Computed values

[r2SCAN meta-GGA] phosphorus solute at the Σ7 CSL symmetric tilt boundary (321)[-111] in fcc copper, replacing the least crowded copper atom, one solute atom for every 0.96 nm² (remark: this method missed its lab check): segregation energy from a substitutional site in bulk Cu (negative if bound) = -0.04 eV